DFT results

compound & symmetry & case & method & remark & work function [eV] \\
\hline
Ni3La3Ge2 & Cmcm, orthorhombic & (001)-oriented surface, t_film = 7.9 Å & r2SCAN meta-GGA & - & 3.20 \\
Mo2V & Cmcm, orthorhombic & (110)-oriented surface, t_film = 12.0 Å & GAM & - & 3.60 \\
AlIn3P4 & R-3m, rhombohedral & (11-20)-oriented surface, t_film = 9.5 Å & HSE06 hybrid DFT & - & 4.96 \\
La2Cu2GeSn & P-6m2 & (11-20) surface, 6.6 Å film & DFT (PBEsol) & - & 3.73 \\
RuLaNAs & P4/nmm, tetragonal & (100)-oriented surface, t_film = 8.1 Å & MVS & - & 3.12 \\
CuNi2Ru & P4/mmm, tetragonal & (110)-oriented surface, t_film = 3.6 Å & DFT-LDA & - & 4.96 \\
Nb4CrSi3 & - & (101) film, about 9 Å thick, with Ta for the outermost Nb & r2SCAN meta-GGA & - & 4.24 \\
PuOsB4 & Cmmm & (010) surface, 9.4 Å film & r2SCAN meta-GGA & not the ground state & 2.98 \\
SnAg2Y2 & P4/mbm, tetragonal & (100)-oriented surface, t_film = 15.2 Å & rev-vdW-DF2 & - & 3.44 \\
SnIn2Au3 & P2_1/m, monoclinic & (010)-oriented surface, t_film = 3.8 Å & HSE03 & - & 4.18 \\
Ni5Pd2Pt2 & C2/m, monoclinic & (100)-oriented surface, t_film = 5.2 Å & N12 & - & 4.44 \\
In2Pd4La & - & thin film exposing the (101) face, roughly 9 angstroms thick, using the ordered phase's crystallographic axes & DFT (PBEsol) & - & 4.50 \\
Al4Ni2IrRu & R-3m, rhombohedral & (11-20)-oriented surface, t_film = 10.4 Å & r2SCAN+rVV10 & - & 5.00 \\
RhMoZr2 & Fm-3m, cubic & (110)-oriented surface, t_film = 9.2 Å & HSE06 hybrid DFT & - & 4.09 \\
PtPdTe3Se & P3m1 & sheet, 1 layer & rVV10 & doubtful & 5.36 \\
Ti2CAs & R-3m & (11-20) surface, 4.8 Å film & DFT (PBEsol) & - & 4.43 \\
Al5Ni2RuTi2 & P4/mmm, tetragonal & (101)-oriented surface, t_film = 5.7 Å & HISS & - & 3.94 \\
Sn2CuAu & R-3, rhombohedral & (11-20)-oriented surface, t_film = 3.7 Å & r2SCAN meta-GGA & - & 4.48 \\
CrAl & Imma & (110) surface, 6.1 Å film & r2SCAN meta-GGA & doubtful & 4.38 \\
V7Co & I4/mmm & (100) surface, 6.2 Å film & DFT (PBEsol) & - & 4.80 \\
AlLa6Sb2 & P-62m, hexagonal & (10-10)-oriented surface, t_film = 14.7 Å & DFT (PBEsol) & - & 2.85 \\
ZrBe2 & P6/mmm, hexagonal & (11-20)-oriented surface, t_film = 9.5 Å & r2SCAN meta-GGA & - & 3.95 \\
AgSb2Te4 & R-3m & sheet, 1 layer & optB88-vdW & - & 5.03 \\
AlTa2 & I4/mcm, tetragonal & (101)-oriented surface, t_film = 9.9 Å & DFT (PBEsol) & - & 4.26 \\